DFT results

- full-Heusler Co2FeGe (110), top layer Co2FeGe, then Co2FeGe: r²SCAN directionally averaged tensile surface stress 3.6 N/m
- alpha-Al2O3 (R-3c), O vacancy: r²SCAN with HSE06 band edges charge-state transition level (2+/+) referenced to the VBM 3.48 eV, charge-state transition level (2+/+) under the CBM 4.61 eV, charge-state transition level (+/0) referenced to the VBM 4.18 eV, charge-state transition level (+/0) under the CBM 3.91 eV, charge-state transition level (0/−) referenced to the VBM 8.01 eV, charge-state transition level (0/−) under the CBM 0.08 eV
- chalcopyrite AgInS2 (#122), S_In center: HSE emission FWHM at 300 K for hole capture in charge state -1 0.29 eV
- ZnSeO3·H2O (P21/c): r²SCAN+rVV10 H–O nearest-neighbor distance 0.98 Å, Se–O nearest-neighbor distance 1.67 Å, Zn–O nearest-neighbor distance 2.02 Å
- chalcopyrite ZnGeP2, v_Zn center: r²SCAN with HSE06 band edges (remark: further charges may be stable) charge-state transition level (+/2−) referenced to the VBM 0.45 eV, charge-state transition level (+/2−) under the CBM 1.44 eV
- Zn2Si2As3P (C2), Zn vacancy: r²SCAN with HSE06 band edges (remark: further charges may be stable) unpaired-spin count for q = -1 1, unpaired-spin count for q = -2 0.00
- orthorhombic Sc4BS3 (110) (#65), top layer a half layer of S, then 2 Sc: r²SCAN directionally averaged tensile surface stress -0.2 N/m
- tetragonal In2Te3 (#109), H_i center, in the growth regime where the defect forms most readily: r²SCAN+rVV10 with HSE06 band edges formation energy at the VBM for charge state +1 0.71 eV, formation energy at the VBM for charge state -1 2.79 eV
- polar orthorhombic HfO2, La diffusing interstitially, 3+ charge state: RPA+ on HSE06's orbitals (remark: In r2SCAN a form with the displaced host atom further from the guest, or the host further rearranged, lies up to 0.3 eV below the lowest compact form; The r2SCAN search in 96 sites also met a path whose top is at only about 2.9 eV; r2SCAN's value in the smaller cell, where this and the later corrections are taken, differs from the larger cell's by 0.22 eV; this method missed its lab check) energy barrier to migration along [0 0 1] 3.30 eV
- BaHgSe2 (Pmc21), Se vacancy, site 2a at 0 0.23 0.62: r²SCAN+rVV10 with HSE06 band edges (remark: further charges may be stable) charge-state transition level (2+/0) referenced to the VBM 1.01 eV, charge-state transition level (2+/0) under the CBM 0.56 eV, charge-state transition level (0/2−) referenced to the VBM 1.12 eV, charge-state transition level (0/2−) under the CBM 0.45 eV
- BeZnSn2As4 (I-4), (101) surface, ending in half a plane of Zn over As: r²SCAN average surface energy 0.83 J m-2, mean surface stress (fxx + fyy)/2 (tension positive) 1.0 N/m
- tetragonal TiPt5Ga (100) (#123), top layer a half layer of TiPt2, then Pt3Ga: r²SCAN outward displacement of the outermost Ti atoms relative to the slab centre -0.35 Å, outward displacement of the outermost Pt atoms relative to the slab centre 0.03 Å